Computed values

tetragonal Ti$_{2}$Ba$_{3}$S$_{7}$ (I4/mmm), 1 GPa by HSE06 (remark: doubtful) → calculated E$_{g}$ (direct) 0.763 eV
chalcopyrite NaPN$_{2}$ by HSE06 → calculated E$_{g}$ (direct) 6.327 eV
orthorhombic AgC$_{2}$N$_{3}$ (Pnma), (001)-plane biaxial strain: -1% by HSE06 → calculated E$_{g}$ (direct) 5.085 eV
trigonal PbCd$_{3}$STe$_{3}$ (P3m1), same cell size and shape as Cd$_{3}$HgSTe$_{3}$ by HISS+SOC → calculated E$_{g}$ (direct) 1.541 eV
Li2SnGeSe3S (Cm), +1.6% biaxial strain in the (100) plane, other dimensions held by HSE06 → calculated E$_{g}$ (direct) 2.316 eV
orthorhombic Zn$_{2}$GeO$_{4}$ (Cmmm) by TPSS → calculated E$_{g}$ (direct) 1.109 eV [measured: Zn2GeO4 (R-3): band gap 4.68 eV]
CuRhO2 (P63/mmc) by HSE06 → calculated E$_{g}$ (direct) 3.008 eV
RbLiWO4 (I-4), -2.4% uniaxial strain along [001] by r2SCAN0 → calculated E$_{g}$ (direct) 7.661 eV, strain energy per atom 0.852 meV per atom, σ (uniaxial, tension positive) -0.656 GPa